Computed values

Within B3LYP, LiBa4Ga5Se12 (lithium barium gallium selenide) [No. 114] is found to have an energy of formation of -1.4 eV/atom.

NdN (neodymium nitride) [No. 225] was studied in DFT-r2SCAN, where its energy of formation equals -1.6 eV/atom. When it is measured, the formation enthalpy is -327 kJ/mol (rock salt).

inyoite (CaB3O3(OH)5·4H2O) was studied in PBE0, where its energy of formation equals -1.6 eV/atom.

Within rVV10, Pt5Se4 (platinum selenide) [No. 14] is found to have an energy of formation of -0.3 eV/atom. When Pt5Se4 (P21/c) is measured, the formation enthalpy is -265.4 kJ/mol, or -0.3056 eV/atom (298 K).